Calculated properties

1. orthorhombic GeSbAsTe5 in Pnma: r2SCAN+rVV10 density 5.72 g/cm³, energy above competing phases 80 meV/atom, cohesive energy 2.79 eV/atom, states at Fermi level 0.04 per eV per atom
2. Zr9Ga2C6 in P2/m: r²SCAN density 6.42 g/cm³, energy above competing phases 32 meV/atom, cohesive energy 6.92 eV/atom, states at Fermi level 0.33 per eV per atom
3. monoclinic Bi3In3O2F14 in Pc: r2SCAN+rVV10 density 7.26 g/cm³, energy above competing phases 59 meV/atom, cohesive energy 4.09 eV/atom
4. monoclinic Lu3InCr6O24 in C2: r²SCAN density 4.91 g/cm³, energy above competing phases 20 meV/atom, cohesive energy 5.33 eV/atom
5. tetragonal YBi3(AsO4)4 in P-4: r2SCAN+rVV10 density 7.16 g/cm³, energy above competing phases 0 meV/atom, cohesive energy 4.70 eV/atom
6. hexagonal KHf2N3 in P6_3/mmc: r²SCAN density 8.75 g/cm³, energy above competing phases -135 meV/atom, cohesive energy 6.27 eV/atom
7. orthorhombic Pd3Te2 in Cmcm: r2SCAN+rVV10 density 9.77 g/cm³, energy above competing phases 45 meV/atom, cohesive energy 4.01 eV/atom, states at Fermi level 0.53 per eV per atom; vs lab value: density = 9.87 g/cm³ (Rh3Te2 type, X-ray density, X-ray diffraction)
8. monoclinic Sr7Pb2V2N6 in C2/m: r2SCAN+rVV10 density 5.41 g/cm³, energy above competing phases 121 meV/atom, cohesive energy 4.52 eV/atom, states at Fermi level 0.28 per eV per atom
9. rhombohedral BaNiO3 in R-3m: r2SCAN+U density 6.23 g/cm³, energy above competing phases 35 meV/atom
10. orthorhombic K3Mn2H2Cl5 in Immm: r2SCAN+rVV10 density 2.64 g/cm³, energy above competing phases 68 meV/atom, cohesive energy 3.27 eV/atom
11. Co2TaAsO6 in R-3: r2SCAN+U+rVV10 density 6.35 g/cm³, energy above competing phases 25 meV/atom
12. monoclinic Y4MgS7 in C2/m: r²SCAN density 3.73 g/cm³, energy above competing phases 35 meV/atom, cohesive energy 5.49 eV/atom
13. orthorhombic Sr2Ni2SiP in Cmc2_1: r²SCAN density 4.59 g/cm³, energy above competing phases 50 meV/atom, cohesive energy 4.27 eV/atom, states at Fermi level 0.52 per eV per atom
14. tetragonal Hf2Sb in I4/mmm: r²SCAN density 12.12 g/cm³, energy above competing phases 39 meV/atom, cohesive energy 5.58 eV/atom, states at Fermi level 0.63 per eV per atom
15. orthorhombic Cr2VO5 in Cmcm: r²SCAN density 4.51 g/cm³, energy above competing phases 51 meV/atom, cohesive energy 5.69 eV/atom
16. LiHf2RuBi2 in P4/mmm: r²SCAN density 11.21 g/cm³, cohesive energy 4.57 eV/atom, states at Fermi level 0.51 per eV per atom
17. α-Sr2VO4: SCAN density 5.31 g/cm³, states at Fermi level 0.24 per eV per atom
18. rhombohedral Rb3LiMgCl6 in R-3c: r2SCAN+rVV10 density 2.83 g/cm³, energy above competing phases 5 meV/atom, cohesive energy 3.52 eV/atom
19. rhombohedral RhRu3Te8 in R-3: r²SCAN density 8.83 g/cm³, energy above competing phases 20 meV/atom, cohesive energy 3.94 eV/atom, states at Fermi level 0.39 per eV per atom
20. tetragonal BaZnSi in I4_1md: r²SCAN density 4.81 g/cm³, cohesive energy 3.10 eV/atom, states at Fermi level 0.127 per eV per atom
21. orthorhombic Nb2FeAl3 in Cmcm: r²SCAN density 5.90 g/cm³, energy above competing phases -38 meV/atom, cohesive energy 5.13 eV/atom, states at Fermi level 0.49 per eV per atom
22. orthorhombic NiPd2GeSi2 in Pnma, ISPIN = 1: r²SCAN density 7.75 g/cm³, cohesive energy 4.77 eV/atom, states at Fermi level 0.263 per eV per atom
23. Na2BiNbO6 in P21/c: r²SCAN density 6.03 g/cm³, energy above competing phases 32 meV/atom
24. monoclinic WSi2 in C2/m: GGA-PBEsol density 9.95 g/cm³, energy above competing phases 35 meV/atom, states at Fermi level 0.07 per eV per atom; vs lab value: WSi2 (tetragonal, I4/mmm): density = 9.87 g/cm³ (theoretical density)
25. triclinic AsS3 in P1: r2SCAN+rVV10 density 2.73 g/cm³, energy above competing phases 54 meV/atom, cohesive energy 3.13 eV/atom
26. triclinic Sc2S3 in P-1: r²SCAN density 2.90 g/cm³, energy above competing phases 36 meV/atom, cohesive energy 5.54 eV/atom; vs lab value: Sc2S3 (Fddd): density = 2.91 g/cm³, cohesive energy = 5.71 eV per atom (heats of formation)
27. In2W6N9 in P-62m: r²SCAN density 10.20 g/cm³, cohesive energy 6.01 eV/atom, states at Fermi level 0.116 per eV per atom
28. sodalite-type ZnO: GGA-PBEsol density 4.67 g/cm³, energy above competing phases 89 meV/atom; vs lab value: ZnO (P63mc): density = 5.67 g/cm³ (298 K)
29. rhombohedral Cu3S2 in R-3m: GGA-PBEsol density 5.60 g/cm³, energy above competing phases 32 meV/atom, states at Fermi level 0.54 per eV per atom
30. SrSnF6 in R-3: r²SCAN density 5.05 g/cm³, energy above competing phases 15 meV/atom
31. ZrAl4C4 in P-3m1: r²SCAN density 3.86 g/cm³, energy above competing phases 20 meV/atom, cohesive energy 6.00 eV/atom
32. cubic LaIr4Sb12 in Im-3: r2SCAN+rVV10 density 9.55 g/cm³, cohesive energy 4.44 eV/atom, states at Fermi level 0.498 per eV per atom